Relaxed structures from a DFT study of the gas-phase ligand exchange Ta(N(CH3)2)5 + BH3 → TaH(N(CH3)2)4 + BH2N(CH3)2

They can include metastable forms and fragments. Learned potentials proposed many of the starting structures.

An intermediate (1 B, 10 C, 33 H, 5 N and 1 Ta atoms, singlet), relaxed in ωB97X-D3(BJ):
50
pbc="F F F"
Ta 0.068 0.092 -0.185
C 0.754 -2.319 -2.064
H 1.716 -2.429 -2.603
H 0.34 -3.335 -1.917
H 0.063 -1.769 -2.715
N 0.942 -1.633 -0.801
C 1.959 -2.308 -0.009
H 1.709 -3.377 0.141
H 2.068 -1.845 0.98
H 2.949 -2.28 -0.51
C -2.58 -0.582 1.662
H -2.887 0.379 1.238
H -2.194 -0.415 2.681
H -3.47 -1.231 1.737
N -1.566 -1.203 0.797
C -1.202 -2.515 1.351
H -0.737 -2.414 2.346
H -0.498 -3.015 0.68
H -2.099 -3.151 1.454
C 0.712 0.032 2.858
H 0.648 0.909 3.531
H 1.481 -0.646 3.276
H -0.249 -0.486 2.887
N 1.055 0.441 1.509
C 2.323 1.166 1.525
H 2.252 2.06 2.173
H 2.605 1.488 0.517
H 3.132 0.527 1.929
C -1.374 2.566 0.862
H -0.71 2.295 1.693
H -2.406 2.641 1.259
H -1.09 3.581 0.516
N -1.293 1.594 -0.219
C -2.233 1.934 -1.27
H -2.084 2.976 -1.615
H -2.118 1.269 -2.135
H -3.28 1.851 -0.919
C 1.049 2.518 -1.865
H 1.949 3.098 -1.582
H 0.926 2.629 -2.96
H 0.184 2.963 -1.368
N 1.21 1.117 -1.496
C 2.39 0.605 -2.184
H 2.264 0.656 -3.282
H 2.595 -0.431 -1.9
H 3.279 1.216 -1.932
B -2.084 -1.324 -0.683
H -1.994 -2.448 -1.115
H -1.307 -0.633 -1.434
H -3.166 -0.809 -0.837

An intermediate (1 B, 10 C, 33 H, 5 N and 1 Ta atoms, singlet), relaxed in ωB97X-D3(BJ):
50
pbc="F F F"
Ta 0.051 0.105 -0.184
C -2.183 2.261 -0.644
H -2.248 1.729 -1.601
H -3.179 2.212 -0.163
H -1.974 3.328 -0.858
N -1.155 1.69 0.204
C -1.001 2.485 1.413
H -0.658 3.515 1.181
H -1.962 2.584 1.954
H -0.271 2.033 2.098
C -2.34 -0.664 1.943
H -3.269 -1.247 2.071
H -1.784 -0.693 2.894
H -2.609 0.373 1.721
N -1.54 -1.214 0.839
C -1.244 -2.627 1.117
H -0.694 -3.06 0.277
H -2.18 -3.195 1.253
H -0.642 -2.737 2.034
C 1.032 2.69 -1.604
H 2.017 3.141 -1.374
H 0.771 2.993 -2.635
H 0.294 3.111 -0.916
N 1.096 1.238 -1.486
C 2.115 0.758 -2.413
H 2.226 -0.327 -2.351
H 3.095 1.221 -2.184
H 1.864 1.032 -3.455
C 1.12 -0.501 2.674
H 1.128 0.25 3.488
H 0.18 -1.054 2.732
H 1.947 -1.209 2.875
N 1.284 0.134 1.38
C 2.551 0.859 1.35
H 3.399 0.17 1.53
H 2.578 1.631 2.143
H 2.703 1.35 0.383
C 1.723 -2.409 -0.646
H 2.022 -2.098 0.364
H 2.623 -2.376 -1.293
H 1.404 -3.469 -0.596
N 0.661 -1.561 -1.167
C 0.227 -2.042 -2.464
H -0.509 -1.363 -2.912
H 1.083 -2.129 -3.162
H -0.241 -3.043 -2.39
B -2.279 -1.047 -0.54
H -2.375 -2.09 -1.141
H -3.309 -0.424 -0.44
H -1.547 -0.317 -1.299
